DFT results

## In$_{4}$Ga$_{3}$P$_{3}$Sb$_{4}$ (P1, #1), Al-on-In substitution (site 2 of 4), site fraction 1/8
DFT-r2SCAN results
ΔE$_{sub}$: -0.2 eV

## cadmium indium aluminum selenide (CdInAlSe$_{4}$) (I-4, #82), S-on-Se substitution, site fraction 1/20
GAM results
remark: doubtful: it includes the strain energy of another functional's geometry
ΔE$_{sub}$: -0.2 eV

## magnesium cadmium mercury telluride (MgCdHg$_{2}$Te$_{4}$) (I-42m, #121), Ga-on-Hg substitution, site fraction 1/8
DFT-HSE06 results
remark: doubtful: it includes the strain energy of another functional's geometry
ΔE$_{sub}$: 0.5 eV

## Mo3Co (Pm-3n), Ni substituting for Co, 1 in 8
DFT (LDA) results
remark: doubtful: it includes the strain energy of another functional's geometry
ΔE$_{sub}$: -0.1 eV

## Ca$_{2}$TeF$_{2}$ (I4/mmm, #139), Ag-on-Ca substitution, site fraction 1/10
rMS-RPBEl results
remark: doubtful: it includes the strain energy of another functional's geometry
ΔE$_{sub}$: 4.1 eV

## palladium gold antimonide (Pd$_{3}$AuSb$_{8}$) (R-3, #148), Bi-on-Sb substitution (next to 1 Au, 2 Pd and 1 Sb), site fraction 1/16
r²SCAN+rVV10+SOC results
remark: doubtful: it includes the strain energy of another functional's geometry
ΔE$_{sub}$: 0.3 eV

## PuGa6 (P4/nbm), Al substituting for Ga (5-fold site), 1 in 24
DFT (LDA) results
remark: not the ground state; doubtful: it includes the strain energy of another functional's geometry
ΔE$_{sub}$: 0.3 eV

## TaSi$_{2}$ (tantalum disilicide) (P3$_{1}$12, #151), Ca-on-Ta substitution, site fraction 1/9
PET-OMAD-S (machine-learned potential) results
ΔE$_{sub}$: 2.8 eV

## Ti4CoSn (P4/mcc), In substituting for Sn, 1 in 4
DFT-PBEsol results
ΔE$_{sub}$: 0.6 eV

## Pb$_{2}$SeTe (Pm, #6), As-on-Te substitution (site 3 of 3), site fraction 1/6
r²SCAN+rVV10 results
remark: doubtful
ΔE$_{sub}$: 1.1 eV

## Y-Hf-Co compound YHfCo$_{4}$ (F-43m, #216), Lu-on-Y substitution, site fraction 1/4
rVV10 results
remark: doubtful: it includes the strain energy of another functional's geometry
ΔE$_{sub}$: -0.4 eV

## RuO$_{2}$ (ruthenia) (Pa-3, #205), P-on-O substitution, site fraction 1/32
DFT (LDA) results
remark: doubtful: it includes the strain energy of another functional's geometry
ΔE$_{sub}$: 3.4 eV

## titanium mercury chloride (Ti$_{2}$HgCl$_{4}$) (P-1, #2), Br-on-Cl substitution (site 2 of 2), site fraction 1/16
HSE06+D3(BJ) results
remark: doubtful: it includes the strain energy of another functional's geometry
ΔE$_{sub}$: 0.4 eV

## trigonal BaGaP2O8 (No. 147), Ge incorporated on the P sublattice (Ge_P), on 1 of 6 sublattice sites
DFT-HSE06 results
ΔE$_{sub}$: 6.7 eV

## orthorhombic BeSiN2 (Pna21), V substituting for Si, 1 in 8
SOGGA results
ΔE$_{sub}$: 2.6 eV

## beta-gallium monoselenide (P6$_{3}$/mmc, #194), Ir-on-Ga substitution, site fraction 1/16
r²SCAN+D3(BJ)-ATM results
remark: doubtful: it includes the strain energy of another functional's geometry
ΔE$_{sub}$: 2.7 eV

## AuCu5Sn4Bi2 (P3m1), Si substituting for Bi (next to 6 Cu), 1 in 6
DFT-r2SCAN results
ΔE$_{sub}$: 0.3 eV

## stannite Cu2HgSnTe4, Mo incorporated on the Sn sublattice, on 1 of 4 sublattice sites
PET-OMat-S (machine-learned potential) results
ΔE$_{sub}$: 1.8 eV

## B2 IrAl (Pm-3m, #221), Co-on-Al substitution, site fraction 1/16
DFT-r2SCAN results
ΔE$_{sub}$: 1.8 eV

## SrBeF4 (P21/c), Li substituting for Be, 1 in 8
DFT-PBEsol results
ΔE$_{sub}$: 5.2 eV

## SbP$_{5}$ (Cm, #8), Ge-on-P substitution (site 2 of 5), site fraction 1/30
PBEsol+D3(BJ) results
remark: doubtful: it includes the strain energy of another functional's geometry
ΔE$_{sub}$: -0.4 eV

## FeSi-type RuSi (P213), V substituting for Ru, 1 in 16
PET-OMat-S+D3(BJ) (machine-learned potential) results
ΔE$_{sub}$: 0.4 eV

## BaAl2S2Se2 (Cccm), O substituting for S, 1 in 8
DFT-PBEsol results
ΔE$_{sub}$: -2.0 eV

## Ti3C2O (C2/m), V substituting for Ti (site 1 of 2), 1 in 18
DFT-r2SCAN results
ΔE$_{sub}$: 1.2 eV